F6 Li2 Sn1 in #136, (001) slab, LiF2 termination above SnF2, from the bulk band edges | r²SCAN | conduction band minimum below the vacuum level: 2.90 eV
S3 Ta1 Tl1 in #62, (101) slab, S termination above Tl, from the bulk band edges | r²SCAN | conduction band minimum below the vacuum level: 5.04 eV
UH8C14O6 in #12, (100) slab, O termination above 4 H, from the bulk band edges | r2SCAN+rVV10 | conduction band minimum below the vacuum level: 4.80 eV
Al1 O6 Sb1 Zr1 in #102, (100) slab, 3 O termination above AlZrSb, from the bulk band edges | HSE | conduction band minimum below the vacuum level: 4.57 eV
CdZnO2 in Pna21, (010) surface, ending in O over CdZn, from the bulk band edges | r²SCAN | conduction band minimum below the vacuum level: 5.48 eV
C2H8Cl2CuN4 in #15, (100) slab, H termination above H, C, H, H and H, from the bulk band edges | r2SCAN+rVV10 | conduction band minimum below the vacuum level: 4.00 eV
SrSiTeO6 in P312, (11-22) surface, ending in O over O, from the bulk band edges | HSE | conduction band minimum below the vacuum level: 2.97 eV
Ba1 S5 Sn2 in #56, (001) slab, Ba termination above 3 S, from the bulk band edges | HSE | conduction band minimum below the vacuum level: 3.37 eV
Hf2 N2 O1 in #139, (100) slab, Hf2 N2 O1 termination above Hf2 N2 O1, from the bulk band edges | HSE | conduction band minimum below the vacuum level: 2.43 eV
Al4Cr2O9 in P-3c1, (10-10) surface, ending in O over Al2O2, from the bulk band edges | r2SCAN+U | conduction band minimum below the vacuum level: 3.40 eV
Ba1 O3 Sn2 in #15, (010) slab, 2 Sn termination above 2 O, from the bulk band edges | HSE | conduction band minimum below the vacuum level: 2.18 eV
Hg1 Rb6 Se4 in #186, (10-10) slab, 2 Rb termination above Se, from the bulk band edges | HSE | conduction band minimum below the vacuum level: 1.57 eV